{"formula": "sodium in place of an tantalum atom in amorphous Ta₄N", "case": "mean of the per-site values", "xc": "RPBE on r2SCAN geometries", "remark": "not checked against measurements; a learned potential made the glass", "substitution energy (against bulk Na and bulk Ta) [eV]": 2.74}
{"formula": "GaN", "case": "Li_Ga-Beᵢ pair, total magnetic moment 1 μB for q = +1 and 0 μB for q = 0", "xc": "DFT-r2SCAN", "remark": "it has rearranged away from the named sites; the same atoms are lower as another defect; one charge would lose its carrier to a band; depends on the cell's size; from an extrapolated curve; such barriers missed their lab check, and real ones can be far lower", "Marcus capture barrier (hole capture at charge 0) [eV]": 0.14}
{"formula": "Re(0001) with 1.0 Cl per nm² on its terrace", "case": "etch step *ReO3 + *Cl → ReO3Cl(g) (the Re is an adatom, and takes Cl from the terrace), 1.05 nm² cell", "xc": "r2SCAN+rVV10", "remark": "not checked against measurements; a higher saddle may lie on the way; a lower path may exist; the products lie above the transition state; the saddle covers only part of the step", "activation barrier [eV]": 0.85, "overall barrier (largest rise from any state to a later one, desorption included) [eV]": 4.53}
{"formula": "α-Al₂O₃", "sg": "No. 167", "case": "Mg_Al-V_O pair, total magnetic moment 0 μB for q = +1 and 1 μB for q = 0", "xc": "DD-r2SCAN", "remark": "from an extrapolated curve; such barriers missed their lab check, and real ones can be far lower", "classical capture barrier from the configuration-coordinate curves (electron capture at charge +1) [eV]": 2.24}
{"formula": "conversion of adsorbed CH₃CH₂I to adsorbed CH₂CH₂I plus adsorbed hydrogen on Ir(111) covered beforehand by 1.9 hfac per nm²", "case": "1.61 nm² cell, hfac: hexafluoroacetylacetonate", "xc": "RPBE//rev-vdW-DF2", "reverse activation barrier from the separately adsorbed products [eV]": 0.65}
{"formula": "β-Si₃N₄(0001) with surface densities of 6.0 nm⁻² for OH and 6.0 nm⁻² for NH", "case": "band of the Si-O stretch of OH bonded to Si (2 modes per cell) at the reacting site before the step O-H* + SiMe3(NMe2) → O-SiMe3* + HNMe2, 1.5 nm² surface cell", "xc": "r2SCAN+rVV10", "remark": "such values missed their lab check in r2SCAN+rVV10", "harmonic wavenumber of the band's lowest mode [cm-1]": 917, "harmonic wavenumber of the band's highest mode [cm-1]": 923}
{"formula": "4H-SiC", "case": "Si_C-Fᵢ pair, 4H polytype, charge 0, spin 1/2, on the hexagonal site of C, about Cs symmetry, nucleus: Si with 3 C at 1.87 to 1.88 Å and 1 Si at 2.18 Å, 2.18 Å from the atom with the most spin, mean of 2 alike", "xc": "PBEsol on HSE06 geometries", "remark": "this charge is never the stable one", "net spin on the atom (in its Voronoi cell) [electrons]": 0.019}
{"formula": "thermal ALD of Rh from Rh(MeCp)(1,3-chd) and H₂O (precursor first) on Rh(211)", "case": "doses: 10 Pa for 2 s then 100 Pa for 10 s, with 5 s purges, chd: 1,3-cyclohexadiene", "xc": "a mean-field microkinetic model on r2SCAN+rVV10//rev-vdW-DF2 (worse than guessing on published processes)", "remark": "this model missed its lab check; every site acts as a step edge in the model; the precursor already loosens a ligand as it lands; the model has no sink for the precursor's carbon, so any that stays limits growth; the slab's lower magnetic state isn't used", "lowest temperature of the ALD window (scanned from 50 to 400 °C) [°C]": 225}
{"formula": "amorphous In-Ga-Zn-O (In:Ga:Zn = 5:1:3)", "case": "In atom (neighbours O at 2.05, 2.11, 2.15 and 2.18 Å; H at 1.77 Å; nearest metal Zn at 3.18 Å; 1.77 Å from the defect) at interstitial H (charge -1; as H on metal; nearest metals In at 1.8 Å, In at 2.0 Å, Zn at 2.5 Å, Zn at 2.7 Å and In at 2.9 Å)", "xc": "DFT-r2SCAN", "remark": "not checked against measurements; a learned potential made the glass; usually not the lowest form at this charge; without the cell's charged background, about 0.2 eV higher per unit of positive charge; with the core hole its sign may differ", "initial-state In 1s binding-energy shift (relative to its element's mean in the defect-free film) [eV]": -0.34, "initial-state In 1s binding-energy shift (relative to the same atom without the defect) [eV]": -0.31}
{"formula": "zircon-type HfSiO₄", "case": "point defect Fe_Hf, charge 0, spin 3, about C1 symmetry, nucleus: Fe with 6 O at 1.99 to 2.14 Å, part of the defect and with the most spin", "xc": "PBEsol on HSE06 geometries", "remark": "transition-metal guests' couplings missed their lab check; the ground state is unsure; not a gapped ground state in this method; the orbital term is left out, and may be large", "isotropic ⁵⁷Fe hyperfine coupling a [MHz]": -14.8, "axial ⁵⁷Fe hyperfine coupling b (A∥ = a + 2b) [MHz]": 0.19}
{"formula": "CoTi", "sg": "Pm-3m", "case": "C trapped at a vacancy of Co, C next to 2 Co and 4 Ti, including the vacancy's formation, C taken from CH4 with release of H2, removed Co referred to the pure element", "xc": "r2SCAN+rVV10 on rescaled r2SCAN geometries", "remark": "not checked against measurements; run without spin, though r2SCAN and PBEsol would make the crystal ferromagnetic; a site further from the vacancy may bind it more", "solution energy (without zero-point energy) [eV]": 0.99, "solution energy (with zero-point energy from r2SCAN) [eV]": 0.44}
{"formula": "(101)-oriented α-cristobalite SiO₂ with a single-silanol surface concentration of 4.9 × 10¹⁴ cm⁻²", "case": "N atom (in C6H17N3Zr; bonded to 2 C and Zr; N-C 1.44 to 1.45 Å, N-Zr 2.04 Å; one of 2 alike) of the adsorbed product of the step O-Zr(NMe2)3* + H → O-Zr(NMe2)2(NMeCH2)* + H2 (earlier: Zr(NMe2)4 binds at O-H and loses NMe2 as HNMe2), coverage 0.61 × 10¹⁴ cm⁻²", "xc": "r2SCAN ΔSCF on r2SCAN+rVV10 geometries", "remark": "its lab check passed, but had no case like this; the product may have lower forms", "core-level N 1s binding energy (from the vacuum level of the adsorbate-free surface, calibrated to one measured line) [eV]": 403.10}
{"formula": "MoSi₂", "sg": "No. 139", "case": "bound S–vacancy pair, with the vacancy on the Mo site,, vacancy creation plus S insertion beside 5 Si, H₂S dissociating to supply S and give off H₂, removed Mo at the pure element's chemical potential", "xc": "r2SCAN+rVV10 on rescaled r2SCAN geometries", "remark": "not checked against measurements; vacancy energies converge slowly with the cell's size in this crystal", "solution energy (without zero-point energy) [eV]": 5.79, "solution energy (with zero-point energy from r2SCAN) [eV]": 5.70}
{"formula": "SiHCl₃ on CH₃O-covered, Si-terminated TaSi₂(101̄2) (CH₃O coverage 7.9 nm⁻²)", "case": "supercell area of 1.53 nm²", "xc": "RPBE//rev-vdW-DF2", "remark": "the same calculation in rev-vdW-DF2 missed its lab check on clean surfaces; the surface itself rearranges; the layer rearranges into a lower form than its reference; an adsorbed state may be short-lived; the layer has a lower arrangement that the search missed; the search may have missed a lower arrangement of the layer; may include a further rebuilding of the surface", "adsorption energy (negative if bound) [eV]": 0.23}
{"formula": "alpha-quartz GeO₂", "sg": "No. 152", "case": "Al_Ge-Hᵢ pair, charge +1, spin 1/2, about C1 symmetry, nucleus: Al with 4 O at 1.69 to 1.82 Å, part of the defect, 1.82 Å from the atom with the most spin", "xc": "r2SCAN on HSE06 geometries", "remark": "HSE06, which gave the structure, may spread the hole too far; the isotropic part lacks core polarization", "isotropic ²⁷Al hyperfine coupling a [MHz]": -30.6, "axial ²⁷Al hyperfine coupling b (A∥ = a + 2b) [MHz]": 0.59}
{"formula": "aminated monoclinic HfO2(001), with 3.8 bridging NH2 and 3.8 bridging OH per nm²", "case": "gain peak (mostly the O-H stretch of hydrogen-bonded OH bonded to two Hf) in the infrared difference spectrum (after less before, reacting groups only, field normal to the surface, 20 cm-1 line width) of the step N-H* + SiMe3(NMe2) → N-SiMe3* + HNMe2, 1.1 nm² cell", "xc": "r2SCAN+rVV10", "remark": "not checked against measurements; the product may have lower forms", "infrared intensity gained (per cell, as that of one line of the same height) [km/mol]": 5.4}